Calculated properties

compound, symmetry, system, method, remark, result
HfTaSi3Ge, "Cm, monoclinic", -, DFT-r2SCAN, -, mean bond length between the Ta site and its 10 nearest neighbours 2.737 Å
Si5Ge2Sn3, R3m, -, DFT-PBE, doubtful: it includes the strain energy of another functional's geometry, formation enthalpy 0.2 eV per atom
RhPt, "P4/mmm, tetragonal", "+1.6% biaxial strain in the (110) plane, other dimensions held", DFT-PBEsol, -, calculated electronic band gap 0.0 eV
WNb2C3, "P-3m1, trigonal", at 7.5 GPa, DFT-PBE, -, volume per atom 11 Å³ per atom
Ba3SrV4O12, "Pmmm, orthorhombic", -, PBE+U, -, formation enthalpy -2.9 eV per atom
Sn6O, "P-31m, trigonal", at 4 GPa, DFT-PBEsol, -, volume per atom 22 Å³ per atom
FeNiO2, "P3m1, trigonal", -1.2% biaxial strain in the (0001) plane, DFT-PBE, -, strain component in the direction normal to (0001) 1.004 %
CaAgFeF6, P-31c, -, PBE+U, -, volume per atom 15 Å³ per atom